Calculated properties

According to r²SCAN, tetragonal Mg4Sc4La6SrBaGe8H6 [P4mm] has a ΔHf of -0.77 eV atom⁻¹.

At the r²SCAN level, HfTi2TaNbC4N [Cm] shows a ΔHf of -1.06 eV atom⁻¹.

According to r²SCAN, TiHg [P4/nmm] (no spin) has a ΔHf of -0.06 eV atom⁻¹.

According to r²SCANh, rhombohedral TlBi7Sc8B16O48 [R-3] has a ΔHf of -2.62 eV atom⁻¹.

According to GGA-PBEsol, Cr2MnC2 [Cmcm] has a ΔHf of -0.14 eV atom⁻¹.

At the r²SCAN level, Ta7Ru16Al9 [P4/mmm] shows a ΔHf of -0.82 eV atom⁻¹.

At the HSE level, orthorhombic Zn3CdMgO5 [Pna2_1] shows a ΔHf of -1.67 eV atom⁻¹.

According to r²SCAN, orthorhombic Sn11RhGe3SbO32 [Fmm2] has a ΔHf of -1.76 eV atom⁻¹.

According to r²SCAN, monoclinic ZnSc4HfAs6O24 [C2/m] has a ΔHf of -2.25 eV atom⁻¹.

According to r²SCAN+rVV10, Y2ZnTe4 [Pnma] has a ΔHf of -1.32 eV atom⁻¹.

At the r²SCAN level, rhombohedral La3BaSb3 [R3c] shows a ΔHf of -1.32 eV atom⁻¹.

According to r²SCAN, cubic PdTe2 [Pa-3] has a ΔHf of -0.29 eV atom⁻¹. Measurements on PdTe2 (P-3m1) find a formation enthalpy of -75.75 kJ/mol (298.15 K, solution calorimetry).